Formula & Space group & Case & Functional & Result \\
\hline
monoclinic Ag$_2$CdGeTe$_3$Se & #8 & - & a learned potential, on slabs that it relaxed and DFT didn't & weighted surface energy ⟨γ⟩ from the Wulff construction (slabs optimised with an ML potential, not with DFT) 0.42 J m-2; fractional contribution of the dominant facet family to the Wulff surface area, using MLFF-relaxed rather than DFT-relaxed slabs 22 %; Wulff shape flatness (MLIP-relaxed slabs, no DFT relaxation) 1.241; elongation of the Wulff construction from slabs optimized with a machine learning interatomic potential but not with DFT 1.05; sphericity of the equilibrium crystal shape from slabs relaxed with a machine-learning potential rather than DFT 0.95 \\
AlTe & P63/mmc & face: (2 1 3) & a learned potential, on slabs that it relaxed and DFT didn't & weighted surface energy ⟨γ⟩ from the Wulff construction (slabs optimised with an ML potential, not with DFT) 0.26 J m-2; fractional contribution of the dominant facet family to the Wulff surface area, using MLFF-relaxed rather than DFT-relaxed slabs 70 %; Wulff shape flatness (MLIP-relaxed slabs, no DFT relaxation) 5.02; elongation of the Wulff construction from slabs optimized with a machine learning interatomic potential but not with DFT 1; sphericity of the equilibrium crystal shape from slabs relaxed with a machine-learning potential rather than DFT 0.63; A({213})/A$_{total}$ in the Wulff construction (slabs relaxed by MLIP only, not DFT) 12 % \\
tetragonal Ga$_2$GeTe & #115 & - & a learned potential, on slabs that it relaxed and DFT didn't & weighted surface energy ⟨γ⟩ from the Wulff construction (slabs optimised with an ML potential, not with DFT) 0.78 J m-2; fractional contribution of the dominant facet family to the Wulff surface area, using MLFF-relaxed rather than DFT-relaxed slabs 58 %; Wulff shape flatness (MLIP-relaxed slabs, no DFT relaxation) 1.147; elongation of the Wulff construction from slabs optimized with a machine learning interatomic potential but not with DFT 1; sphericity of the equilibrium crystal shape from slabs relaxed with a machine-learning potential rather than DFT 0.94 \\
monoclinic RhGeTe$_4$ & #12 & - & a learned potential, on slabs that it relaxed and DFT didn't & weighted surface energy ⟨γ⟩ from the Wulff construction (slabs optimised with an ML potential, not with DFT) 0.50 J m-2; fractional contribution of the dominant facet family to the Wulff surface area, using MLFF-relaxed rather than DFT-relaxed slabs 40 %; Wulff shape flatness (MLIP-relaxed slabs, no DFT relaxation) 2.02; elongation of the Wulff construction from slabs optimized with a machine learning interatomic potential but not with DFT 1.08; sphericity of the equilibrium crystal shape from slabs relaxed with a machine-learning potential rather than DFT 0.84 \\
monoclinic MnBO$_3$ & #15 & - & a learned potential, on slabs that it relaxed and DFT didn't & weighted surface energy ⟨γ⟩ from the Wulff construction (slabs optimised with an ML potential, not with DFT) 0.84 J m-2; fractional contribution of the dominant facet family to the Wulff surface area, using MLFF-relaxed rather than DFT-relaxed slabs 47 %; Wulff shape flatness (MLIP-relaxed slabs, no DFT relaxation) 1.68; elongation of the Wulff construction from slabs optimized with a machine learning interatomic potential but not with DFT 1.09; sphericity of the equilibrium crystal shape from slabs relaxed with a machine-learning potential rather than DFT 0.82 \\
orthorhombic CaV$_3$O$_5$ & #63 & - & a learned potential, on slabs that it relaxed and DFT didn't & weighted surface energy ⟨γ⟩ from the Wulff construction (slabs optimised with an ML potential, not with DFT) 1.51 J m-2; fractional contribution of the dominant facet family to the Wulff surface area, using MLFF-relaxed rather than DFT-relaxed slabs 37 %; Wulff shape flatness (MLIP-relaxed slabs, no DFT relaxation) 1.04; elongation of the Wulff construction from slabs optimized with a machine learning interatomic potential but not with DFT 1.12; sphericity of the equilibrium crystal shape from slabs relaxed with a machine-learning potential rather than DFT 0.91 \\
triclinic Li$_9$Nb$_{14}$S$_{28}$ & #2 & - & a learned potential, on slabs that it relaxed and DFT didn't & weighted surface energy ⟨γ⟩ from the Wulff construction (slabs optimised with an ML potential, not with DFT) 0.95 J m-2; fractional contribution of the dominant facet family to the Wulff surface area, using MLFF-relaxed rather than DFT-relaxed slabs 45 %; Wulff shape flatness (MLIP-relaxed slabs, no DFT relaxation) 2.467; elongation of the Wulff construction from slabs optimized with a machine learning interatomic potential but not with DFT 1.04; sphericity of the equilibrium crystal shape from slabs relaxed with a machine-learning potential rather than DFT 0.82 \\
orthorhombic MnCoSi & - & - & a learned potential, on slabs that it relaxed and DFT didn't & weighted surface energy ⟨γ⟩ from the Wulff construction (slabs optimised with an ML potential, not with DFT) 2.30 J m-2; fractional contribution of the dominant facet family to the Wulff surface area, using MLFF-relaxed rather than DFT-relaxed slabs 29 %; Wulff shape flatness (MLIP-relaxed slabs, no DFT relaxation) 1.046; elongation of the Wulff construction from slabs optimized with a machine learning interatomic potential but not with DFT 1.08; sphericity of the equilibrium crystal shape from slabs relaxed with a machine-learning potential rather than DFT 0.97 \\
MgAuZn & Pnma & - & a learned potential, on slabs that it relaxed and DFT didn't & weighted surface energy ⟨γ⟩ from the Wulff construction (slabs optimised with an ML potential, not with DFT) 1.13 J m-2; fractional contribution of the dominant facet family to the Wulff surface area, using MLFF-relaxed rather than DFT-relaxed slabs 22 %; Wulff shape flatness (MLIP-relaxed slabs, no DFT relaxation) 1.131; elongation of the Wulff construction from slabs optimized with a machine learning interatomic potential but not with DFT 1.02; sphericity of the equilibrium crystal shape from slabs relaxed with a machine-learning potential rather than DFT 0.97 \\
tetragonal Hf$_2$NbSi$_2$ & #127 & - & a learned potential, on slabs that it relaxed and DFT didn't & weighted surface energy ⟨γ⟩ from the Wulff construction (slabs optimised with an ML potential, not with DFT) 2.57 J m-2; fractional contribution of the dominant facet family to the Wulff surface area, using MLFF-relaxed rather than DFT-relaxed slabs 38.1 %; Wulff shape flatness (MLIP-relaxed slabs, no DFT relaxation) 1.02; elongation of the Wulff construction from slabs optimized with a machine learning interatomic potential but not with DFT 1; sphericity of the equilibrium crystal shape from slabs relaxed with a machine-learning potential rather than DFT 0.97 \\
trigonal Gd$_3$N$_2$S & #164 & face: (0 0 1) & a learned potential, on slabs that it relaxed and DFT didn't & weighted surface energy ⟨γ⟩ from the Wulff construction (slabs optimised with an ML potential, not with DFT) 1.11 J m-2; fractional contribution of the dominant facet family to the Wulff surface area, using MLFF-relaxed rather than DFT-relaxed slabs 97 %; Wulff shape flatness (MLIP-relaxed slabs, no DFT relaxation) 1; elongation of the Wulff construction from slabs optimized with a machine learning interatomic potential but not with DFT 1.03; sphericity of the equilibrium crystal shape from slabs relaxed with a machine-learning potential rather than DFT 0.81; A({001})/A$_{total}$ in the Wulff construction (slabs relaxed by MLIP only, not DFT) 0.00 % \\
CaBiO2Cl & P21/m & - & a learned potential, on slabs that it relaxed and DFT didn't & weighted surface energy ⟨γ⟩ from the Wulff construction (slabs optimised with an ML potential, not with DFT) 0.54 J m-2; fractional contribution of the dominant facet family to the Wulff surface area, using MLFF-relaxed rather than DFT-relaxed slabs 29 %; Wulff shape flatness (MLIP-relaxed slabs, no DFT relaxation) 1.63; elongation of the Wulff construction from slabs optimized with a machine learning interatomic potential but not with DFT 1.174; sphericity of the equilibrium crystal shape from slabs relaxed with a machine-learning potential rather than DFT 0.85 \\
rhombohedral Y$_2$Zn$_{15}$Ga$_2$ & #166 & - & a learned potential, on slabs that it relaxed and DFT didn't & weighted surface energy ⟨γ⟩ from the Wulff construction (slabs optimised with an ML potential, not with DFT) 1.27 J m-2; fractional contribution of the dominant facet family to the Wulff surface area, using MLFF-relaxed rather than DFT-relaxed slabs 20 %; Wulff shape flatness (MLIP-relaxed slabs, no DFT relaxation) 1; elongation of the Wulff construction from slabs optimized with a machine learning interatomic potential but not with DFT 1.07; sphericity of the equilibrium crystal shape from slabs relaxed with a machine-learning potential rather than DFT 0.98 \\
Zr5MnSb2 & I4/mcm & - & a learned potential, on slabs that it relaxed and DFT didn't & weighted surface energy ⟨γ⟩ from the Wulff construction (slabs optimised with an ML potential, not with DFT) 1.698 J m-2; fractional contribution of the dominant facet family to the Wulff surface area, using MLFF-relaxed rather than DFT-relaxed slabs 27 %; Wulff shape flatness (MLIP-relaxed slabs, no DFT relaxation) 1; elongation of the Wulff construction from slabs optimized with a machine learning interatomic potential but not with DFT 1.12; sphericity of the equilibrium crystal shape from slabs relaxed with a machine-learning potential rather than DFT 0.97 \\
triclinic CrSiF$_6$ & #2 & - & a learned potential, on slabs that it relaxed and DFT didn't & weighted surface energy ⟨γ⟩ from the Wulff construction (slabs optimised with an ML potential, not with DFT) 0.32 J m-2; fractional contribution of the dominant facet family to the Wulff surface area, using MLFF-relaxed rather than DFT-relaxed slabs 40 %; Wulff shape flatness (MLIP-relaxed slabs, no DFT relaxation) 1.31; elongation of the Wulff construction from slabs optimized with a machine learning interatomic potential but not with DFT 1.07; sphericity of the equilibrium crystal shape from slabs relaxed with a machine-learning potential rather than DFT 0.80 \\
NaCuZrSe3 & Pnma & - & a learned potential, on slabs that it relaxed and DFT didn't & weighted surface energy ⟨γ⟩ from the Wulff construction (slabs optimised with an ML potential, not with DFT) 0.516 J m-2; fractional contribution of the dominant facet family to the Wulff surface area, using MLFF-relaxed rather than DFT-relaxed slabs 29 %; Wulff shape flatness (MLIP-relaxed slabs, no DFT relaxation) 1.51; elongation of the Wulff construction from slabs optimized with a machine learning interatomic potential but not with DFT 1.12; sphericity of the equilibrium crystal shape from slabs relaxed with a machine-learning potential rather than DFT 0.91 \\
orthorhombic Ca$_3$Sn$_2$O$_7$ & #36 & - & a learned potential, on slabs that it relaxed and DFT didn't & weighted surface energy ⟨γ⟩ from the Wulff construction (slabs optimised with an ML potential, not with DFT) 1.37 J m-2; fractional contribution of the dominant facet family to the Wulff surface area, using MLFF-relaxed rather than DFT-relaxed slabs 35 %; Wulff shape flatness (MLIP-relaxed slabs, no DFT relaxation) 1.15; elongation of the Wulff construction from slabs optimized with a machine learning interatomic potential but not with DFT 1.18; sphericity of the equilibrium crystal shape from slabs relaxed with a machine-learning potential rather than DFT 0.90 \\
orthorhombic Li$_3$IrO$_4$ & #65 & - & a learned potential, on slabs that it relaxed and DFT didn't & weighted surface energy ⟨γ⟩ from the Wulff construction (slabs optimised with an ML potential, not with DFT) 1.148 J m-2; fractional contribution of the dominant facet family to the Wulff surface area, using MLFF-relaxed rather than DFT-relaxed slabs 34 %; Wulff shape flatness (MLIP-relaxed slabs, no DFT relaxation) 1.27; elongation of the Wulff construction from slabs optimized with a machine learning interatomic potential but not with DFT 1.11; sphericity of the equilibrium crystal shape from slabs relaxed with a machine-learning potential rather than DFT 0.91 \\
cubic Lu$_2$Co$_2$O$_7$ & #227 & - & a learned potential, on slabs that it relaxed and DFT didn't & weighted surface energy ⟨γ⟩ from the Wulff construction (slabs optimised with an ML potential, not with DFT) 1.52 J m-2; fractional contribution of the dominant facet family to the Wulff surface area, using MLFF-relaxed rather than DFT-relaxed slabs 60 %; Wulff shape flatness (MLIP-relaxed slabs, no DFT relaxation) 1; elongation of the Wulff construction from slabs optimized with a machine learning interatomic potential but not with DFT 1; sphericity of the equilibrium crystal shape from slabs relaxed with a machine-learning potential rather than DFT 0.92 \\
SrPtIn & Pnma & - & a learned potential, on slabs that it relaxed and DFT didn't & weighted surface energy ⟨γ⟩ from the Wulff construction (slabs optimised with an ML potential, not with DFT) 0.96 J m-2; fractional contribution of the dominant facet family to the Wulff surface area, using MLFF-relaxed rather than DFT-relaxed slabs 31 %; Wulff shape flatness (MLIP-relaxed slabs, no DFT relaxation) 1.1; elongation of the Wulff construction from slabs optimized with a machine learning interatomic potential but not with DFT 1.05; sphericity of the equilibrium crystal shape from slabs relaxed with a machine-learning potential rather than DFT 0.95 \\
orthorhombic bismuth selenide & - & - & a learned potential, on slabs that it relaxed and DFT didn't & weighted surface energy ⟨γ⟩ from the Wulff construction (slabs optimised with an ML potential, not with DFT) 0.36 J m-2; fractional contribution of the dominant facet family to the Wulff surface area, using MLFF-relaxed rather than DFT-relaxed slabs 37 %; Wulff shape flatness (MLIP-relaxed slabs, no DFT relaxation) 1.36; elongation of the Wulff construction from slabs optimized with a machine learning interatomic potential but not with DFT 1.271; sphericity of the equilibrium crystal shape from slabs relaxed with a machine-learning potential rather than DFT 0.88 \\
ScV2O4 & I41/amd & face: (0 0 1) & a learned potential, on slabs that it relaxed and DFT didn't & weighted surface energy ⟨γ⟩ from the Wulff construction (slabs optimised with an ML potential, not with DFT) 1.27 J m-2; fractional contribution of the dominant facet family to the Wulff surface area, using MLFF-relaxed rather than DFT-relaxed slabs 62 %; Wulff shape flatness (MLIP-relaxed slabs, no DFT relaxation) 1.02; elongation of the Wulff construction from slabs optimized with a machine learning interatomic potential but not with DFT 1; sphericity of the equilibrium crystal shape from slabs relaxed with a machine-learning potential rather than DFT 0.83; A({001})/A$_{total}$ in the Wulff construction (slabs relaxed by MLIP only, not DFT) 32.2 % \\
Fe6Ga & C2/m & - & a learned potential, on slabs that it relaxed and DFT didn't & weighted surface energy ⟨γ⟩ from the Wulff construction (slabs optimised with an ML potential, not with DFT) 2.58 J m-2; fractional contribution of the dominant facet family to the Wulff surface area, using MLFF-relaxed rather than DFT-relaxed slabs 13 %; Wulff shape flatness (MLIP-relaxed slabs, no DFT relaxation) 1.01; elongation of the Wulff construction from slabs optimized with a machine learning interatomic potential but not with DFT 1.006; sphericity of the equilibrium crystal shape from slabs relaxed with a machine-learning potential rather than DFT 0.98 \\
monoclinic Au$_3$F$_8$ & #14 & - & a learned potential, on slabs that it relaxed and DFT didn't & weighted surface energy ⟨γ⟩ from the Wulff construction (slabs optimised with an ML potential, not with DFT) 0.25 J m-2; fractional contribution of the dominant facet family to the Wulff surface area, using MLFF-relaxed rather than DFT-relaxed slabs 45 %; Wulff shape flatness (MLIP-relaxed slabs, no DFT relaxation) 2.2; elongation of the Wulff construction from slabs optimized with a machine learning interatomic potential but not with DFT 1.09; sphericity of the equilibrium crystal shape from slabs relaxed with a machine-learning potential rather than DFT 0.79 \\